DFT results

- Ta₃NbIn₂C₂ (tantalum niobium indium carbide) (space group P3m1, No. 156): DFT-r2SCAN electric field gradient Vzz at Nb 4.33 ×10²¹ V/m², EFG asymmetry parameter η at the Nb site 0.00, unsigned quadrupole coupling constant (QCC) of Nb 33.5 MHz, highest nuclear quadrupole resonance frequency of niobium 5.59 MHz